We ran DFT (PBEsol) on tetragonal ordered Mg0.2Cd0.4Zn0.4O (I-4m2) (under biaxial strain of +1.6% in the (001) plane) and found that its strong-absorption edge at α = 10 × 10⁴ cm⁻¹ is 2.159 eV, its reflectance at 589 nm is 14.36 %, its optical constant n at 589 nm is 2.092, its extinction coefficient k at 589 nm is 0.460, its optical constant n at 193 nm is 1.987 and its extinction coefficient k at 193 nm is 0.641.